Computed values

Within PBEsol, with HSE06's band energies, Ag2AlBSe4 [I-4] is found to have a weighted electron mobility μ(m*_DOS/m_e)^(3/2) of 43 cm²/Vs and a mobility of electrons along the unique axis c of a uniaxial crystal of 740 cm²/Vs.